Task: estimate the HSE06 on r²SCAN geometries result for a Zn atom (neighbours O at 1.86, 2.02, 2.16 and 2.18 Å; nearest metal Zn at 2.87 Å; 2.42 Å from the defect) at an O vacancy (charge +2; the missing O was bonded to 1 Ga and 2 Zn; nearest metals Zn at 1.9 Å, Ga at 2.4 Å, Zn at 2.4 Å, Ga at 2.7 Å and Zn at 2.8 Å) in amorphous Ga-Zn mixed oxide with a molar Ga-to-Zn ratio of 1:1 (remark: such values missed their lab check; a learned potential made the glass; the sign means little, as η is near 1).
Answer: nuclear quadrupole coupling constant C_Q of ⁶⁷Zn 39.1 MHz and EFG asymmetry parameter η 0.96

Task: estimate the hybrid DFT (HSE06) result for Y on Al's site next to Zn on Al's site in wurtzite AlN (P63mc) (charge 0, spin 1/2, about Cs symmetry, nucleus: Al with 4 N at 1.85 to 1.91 Å, 3.38 Å from the atom with the most spin, mean of 2 alike).
Answer: Voronoi spin population of the atom -0.002 electrons and p contribution to the site's PAW-sphere spin magnetisation -0.001 electrons

Q: What does DFT-PBEsol give for the band of the O-H stretch of OH bonded to Hf (the 3rd highest in wavenumber of 3 such; one mode per cell) at the reacting site before the step Hf-O-H* + SiH(NMe2)3 → Hf-O-SiH(NMe2)2* + HNMe2 (earlier: HfCl4 binds at O-H and loses Cl as HCl, then H2O replaces the grafted group's Cl with OH, releasing HCl (three times)) on hydroxylated α-cristobalite SiO2(101) (single silanols, 4.9 OH/nm²) (cell covering 1.6 square nanometres) (remark: not checked against measurements; rough, from few k-points)?
A: The IR band intensity per simulation cell (sum over both field directions parallel to the surface) is 51 km/mol.

Task: estimate the RPBE//r²SCAN+rVV10 result for the reaction 1/2 O2(g) → O(surface) on 4H-SiC(000-1) with one H on each top C atom, after adsorbing 12.2 O per nm² (simulation cell with a 0.98 nm² cross-section parallel to the surface) (remark: r2SCAN+rVV10 missed its lab check on metals; a rebuilt layer, which a real surface needn't reach; on the hexagonally stacked one of this polytype's two terraces).
Answer: mean energy of reaction for building up this coverage from zero -2.62 eV and average reaction energy from 6.1 per nm² to this coverage -3.23 eV

Task: estimate the r²SCAN ΔSCF result for the (Ge_Al + Ca_Al) complex in corundum (alumina) (charge 0, atom: O with 2 Al at 1.84 to 1.89 Å, 1 Ge at 1.92 Å and 1 Ca at 2.33 Å, 1.9 Å from the defect) (remark: such values missed their lab check).
Answer: O 1s core-level shift relative to the perfect crystal -0.16 eV, O 1s initial-state CLS vs. defect-free bulk 0.12 eV and ΔE_B(O 1s) due to final-state effects (vs. the pristine host) -0.28 eV

Task: estimate the r²SCAN+rVV10 result for the etch step *Ti + *OH + HI(g) → *Ti-I + H2O(g) (HI turning OH into H2O) on hydroxylated anatase TiO2(001) with 4.7 μ1-OH per nm² (simulation cell with a 1.28 nm² cross-section parallel to the surface).
Answer: ZPVE correction to the adsorption energy before reaction 0.04 eV and change in zero-point energy from the separated reactants to the separated products 0.07 eV

Task: estimate the harmonic transition-state theory on RPBE//rev-vdW-DF2 result for the HCHO* → HCO* + H* step on the (111) facet of Rh precovered with 1.3 hfac per nm² (1.57 nm² cell, hfac: hexafluoroacetylacetonate) (remark: any barrier to entering the layer is left out).
Answer: log10 γ (reaction probability per gas-phase collision with the surface, no blocking by the layer, 300 °C) -1.9

Task: estimate the PBEsol on r²SCAN geometries result for Cr on Si's site in TaSi2 (P6222) (remark: not checked against measurements).
Answer: Cr impurity formation energy, referenced to bulk Cr and bulk Si 2.01 eV

Q: What does optB88-vdW//rev-vdW-DF2 give for the Langmuir–Hinshelwood step SiH4* + Br* → SiH3* + HBr* on Br-precovered (6.5 Br per nm²), Si-terminated NbSi2(10-12) (1.53 nm² of surface per periodic cell) (remark: not checked against measurements; the surface itself rearranges)?
A: The reaction energy for separately adsorbed reactants and products is 0.66 eV.

Task: estimate the DFT (r2SCAN) result for an In atom (bonded to 6 O; 3.85 Å from the defect) at an O vacancy (charge +2; the missing O was bonded to 4 In; nearest metals In at 2.3 Å, In at 2.4 Å, In at 2.5 Å, In at 2.8 Å and In at 3.0 Å) in amorphous In-Ga mixed oxide with a molar In-to-Ga ratio of 2:1 (remark: not checked against measurements; a learned potential made the glass; without the cell's charged background, about 0.2 eV higher per unit of positive charge; with the core hole its sign may differ).
Answer: initial-state indium 1s core-electron binding energy minus its mean value in the film without defects 0.35 eV and initial-state In 1s core-level binding energy shift relative to the same atom in the defect-free structure 0.01 eV

Q: What does DFT (LDA) give for HfO2 in the tetragonal P42/nmc structure with Gd replacing 12.5% of the cations, charge-balanced by vacancies on 3.12% of the O sites (Hf28Gd4O62 SQS supercell, one configuration, matched to the polar phase's (001) plane at +2% biaxial strain, own lowest-energy orientation) (remark: the same calculation in r2SCAN+rVV10 missed its lab check; the tetragonal cell is distorted, and is tetragonal only on average)?
A: The ΔE vs. polar Pca21 film is -5.0 meV per formula unit.

Task: estimate the HISS result for C on O's site with added H near the interface of amorphous SiO2 on amorphous InGaZnO4 (model 2) (1.7 Å into the amorphous SiO2 from interface 1) (remark: one site in one model; the passivant doesn't stay bonded at the defect; includes a wider rearrangement of the stack; an unsure charge correction; the same calculation in HSE06 missed its lab check).
Answer: ε(+4/+1) − E_VBM, a-InGaZnO4 2.07 eV

Task: estimate the DFT (r2SCAN) result for an In atom (bonded to 6 O; to 5 O without the defect; 2.75 Å from the defect) at interstitial H (charge +1; as a hydroxyl; nearest metals Ga at 2.4 Å, In at 2.6 Å, In at 2.8 Å, In at 2.9 Å and Zn at 3.2 Å) in amorphous phase of In-Ga-Zn-O with 10:1:1 cation stoichiometry (remark: such values missed their lab check, which had only other elements; a learned potential made the glass; includes a lasting rearrangement of the glass).
Answer: C_Q(¹¹⁵In) -239 MHz and EFG asymmetry parameter η 0.64

Q: What does r²SCAN + spin-orbit coupling + Boltzmann transport give for LuAlSi (Cmcm) (remark: the same calculation in r2SCAN missed its lab check)?
A: The electron mean free path λ along a at 295 K, from the ρλ product and the phonon-limited resistivity is 11.9 nm, the EMFP at 295 K, ∥ b (ρλ product / phonon-limited resistivity) is 11.6 nm, the EMFP at 295 K, ∥ c (ρλ product / phonon-limited resistivity) is 15.3 nm, the λ_e along a (current-weighted, T = 295 K) is 13.5 nm, the current-weighted electron mean free path along the b axis at 295 K is 12.2 nm and the electron mean free path along [001], weighted by contribution to the current, at 295 K is 17.6 nm.

Q: What does hybrid DFT (HSE06) give for the Rh_Zn defect in zincite (zinc oxide) (net charge +2, electron spin 1/2, roughly Cs local symmetry)?
A: The total oxygen spin population is 0.35 electrons, the total rhodium spin population is 0.63 electrons and the total zinc spin population is 0.03 electrons.

Q: What does rev-vdW-DF2 give for Si3H8 adsorbed at Co/Si-terminated CoSi(100) with 1.3 nm⁻² of pre-adsorbed iPr-amd (1.56 nm² cell, iPr-amd: N,N'-diisopropylacetamidinate) (remark: this method missed its lab check on clean surfaces; an adsorbate has partly split; an adsorbed state may be short-lived; it may split as it lands)?
A: The binding energy to the surface (negative if bound) is -3.19 eV.

Task: estimate the hybrid DFT (HSE06) result for C on Ga's site with added H near the interface of Al2O3 on GaN(0001) (3.3 Å from the Al2O3/Ga-face GaN(0001) interface (interface 1), on the GaN side) (remark: one site in one model; a metastable level; the passivant doesn't stay bonded at the defect; this method missed its lab check).
Answer: energy of the +2/+1 transition level relative to the valence-band edge of GaN 2.21 eV and energy of the +1/0 transition level relative to the valence-band edge of GaN 2.20 eV

Q: What does r²SCAN+rVV10 give for the reaction Si-H + HBr → Si-Br + H2 of one molecule with one Si-H bond in hydrogenated amorphous silicon carbonitride (SiCN:H) with 21% H (modelled as Si46N32C26H28) (at one 1.49 Å bond picked as typical, with the attacked Si bonded to 1 H, 1 N and 2 C, and the leaving H to 1 Si, at the transition state) (remark: the glass is a bond-switching model)?
A: The imaginary frequency ω_i of the unstable mode in an otherwise rigid glass is 392 cm⁻¹, the d(Si–H) between the attacked and leaving atoms is 1.63 angstrom, the Si–Br distance (attacked atom to the molecule's Br) is 2.87 angstrom, the separation between the incoming molecule's Br and the transferred H is 1.72 angstrom and the distance of the transferred hydrogen atom from the leaving hydrogen atom is 0.94 angstrom.

Q: What does HSE06-D3(BJ)//r²SCAN+rVV10 give for the reaction In(CH3)2* → InCH3* + CH3* (decomposition of an adsorbed fragment; the group's CH3 moves to a surface Ga atom that is three or more bonds from its site, and its In atom bonds to a surface As atom that is two bonds from its site) at two bonded surface atoms (Ga-CH3 and As-In(CH3)2) on otherwise bare GaAs(110) (cell cross-section 1.35 nm² parallel to the surface) (remark: r2SCAN+rVV10 missed its lab check on barriers; the saddle covers only part of the step; the surface rearranged as it relaxed)?
A: The activation barrier relative to the start of the reaction pathway is 0.24 eV.

Q: What does hybrid DFT (HSE06) give for vanadium (V, which isn't a vacancy) on Zr's site in monoclinic ZrO2 (P21/c) (net spin 1 μB at charge 0 and 2 μB at charge -1) (remark: the carrier changes its orbital on the way; the host also self-traps holes; from an extrapolated curve; such barriers missed their lab check, and real ones can be far lower)?
A: The classical hole trapping barrier from configuration-coordinate potential energy curves, defect charge -1 before capture is 0.84 eV.

Task: estimate the PBEsol ΔSCF on r²SCAN+rVV10 geometries result for a C atom (in C6H17HfN2O; bonded to 3 H and N; one of 2 alike) of the adsorbed product of the step O-Hf(NEtMe)3* + H2O → O-Hf(NEtMe)2(OH)* + HNEtMe (earlier: Hf(NEtMe)4 binds at O-H and loses NEtMe as HNEtMe) on a-Ta2O5 (4.7 OH/nm²) (adsorbate coverage of 0.79 per nm²) (remark: not checked against measurements; one small patch, and a learned potential made the glass; the surface is metastable, as it has a lower form; the product may have lower forms).
Answer: C 1s CLS referenced to C bonded to 3 H and N in free Hf(NMeEt)4, average of 4 like atoms -0.75 eV

Q: What does RPBE give for A1 (fcc) Cu as an ideal crystal (pure uniaxial strain normal to (513) at 0 K, in the smallest cell, which cannot slip) (remark: not checked against measurements)?
A: The theoretical strength σ_th (maximum normal stress in tension) is 16.9 GPa.

Task: estimate the binary-encounter-Bethe (BEB) theory on G0W0 levels//ωB97X-D3(BJ) result for gaseous CuEt (name: ethylcopper) (remark: not checked against measurements).
Answer: electron-impact TICS at 10 eV 0.248 Å², electron-impact TICS at 12 eV 0.774 Å², electron-impact TICS at 15 eV 1.94 Å², electron-impact TICS at 20 eV 4.07 Å², electron-impact TICS at 30 eV 7.10 Å² and electron-impact TICS at 50 eV 9.70 Å²

Q: What does r²SCAN+rVV10 give for the reaction Si-O + H2S → Si-SH + H-O of one molecule with one Si-O bond in amorphous-phase HfSiO4 (at one 1.63 Å bond of the attacked SiO4 unit, selected for low transition-state energy, the leaving O bridging 1 Si and 1 Hf at an angle of 121°) (remark: a learned potential made the glass; the highest of 2 saddles)?
A: The calculated transition-state band gap at Γ is 4.04 eV.